Calculations on C<sub>5</sub>H<sub>3</sub>ClCuN<sub>2</sub>O<sub>2</sub> [Pbcm] with r2SCAN+rVV10 yield a quadrupole coupling size (O) of 6.18 MHz, a highest NQR line (O) of 1.68 MHz, a field gradient Vzz (N) of -5.83 ×10²¹ V/m², a field gradient's asymmetry (N) of 0.17, a quadrupole coupling size (N) of 2.88 MHz and a highest NQR line (N) of 2.28 MHz.
Calculations on Ti<sub>5</sub>B<sub>2</sub>Bi [I4/mcm] with r2SCAN yield a quadrupole coupling size (Bi) of 226 MHz and a highest NQR line (Bi) of 37.7 MHz.
With r2SCAN, we obtain for AlGa<sub>2</sub> [P4/mmm] a quadrupole coupling size (Al) of 0.735 MHz and a highest NQR line (Al) of 0.220 MHz.
Calculations on UBiBa<sub>2</sub>Se<sub>6</sub> [P2<sub>1</sub>/c] with r2SCAN+rVV10 yield a quadrupole coupling size (Bi) of 50.8 MHz and a highest NQR line (Bi) of 8.19 MHz.
With r2SCAN, we obtain for Zr<sub>3</sub>ScC<sub>2</sub> [P-3m1] a quadrupole coupling size (Zr) of 8.37 MHz and a highest NQR line (Zr) of 2.22 MHz.
Calculations on Mg<sub>2</sub>LaGe<sub>2</sub> [I4/mmm] with r2SCAN yield a quadrupole coupling size (Mg) of 0.833 MHz, a highest NQR line (Mg) of 0.250 MHz, a field gradient Vzz (Ge) of 11.5 ×10²¹ V/m², a field gradient's asymmetry (Ge) of 0.00, a quadrupole coupling size (Ge) of 54.3 MHz and a highest NQR line (Ge) of 9.05 MHz.
With r2SCAN, we obtain for Ir<sub>3</sub>Zr<sub>2</sub>Mg<sub>2</sub> [R-3m] a quadrupole coupling size (Zr) of 37.7 MHz and a highest NQR line (Zr) of 11.3 MHz.
With r2SCAN, we obtain for SrZn4Sn3 [P4/mmm] a quadrupole coupling size (Zn) of 6.14 MHz and a highest NQR line (Zn) of 1.78 MHz.
Calculations on GdNaSiS<sub>4</sub> [P2<sub>1</sub>] with r2SCAN yield a quadrupole coupling size (Gd) of 241 MHz, a highest NQR line (Gd) of 130 MHz, a field gradient Vzz (Si) of -1.12 ×10²¹ V/m² and a field gradient's asymmetry (Si) of 0.52.
With r2SCAN, we obtain for Ca2MnAs2 [Ibam] a quadrupole coupling size (Mn) of 12.0 MHz, a highest NQR line (Mn) of 3.39 MHz, a field gradient Vzz (As) of -2.26 ×10²¹ V/m², a field gradient's asymmetry (As) of 0.47, a quadrupole coupling size (As) of 17.0 MHz and a highest NQR line (As) of 8.80 MHz.
With r2SCAN+U, we obtain for FeSr<sub>3</sub>LiO<sub>6</sub> [R-3c] a quadrupole coupling size (Sr) of 52.8 MHz, a highest NQR line (Sr) of 8.44 MHz, a field gradient Vzz (Fe) of -0.43 ×10²¹ V/m², a field gradient's asymmetry (Fe) of 0.00, a field gradient Vzz (O) of 10.4 ×10²¹ V/m² and a field gradient's asymmetry (O) of 0.06.
With r2SCAN, we obtain for KAu(SO4)2 [C2/c] a quadrupole coupling size (S) of 10.1 MHz and a highest NQR line (S) of 5.31 MHz.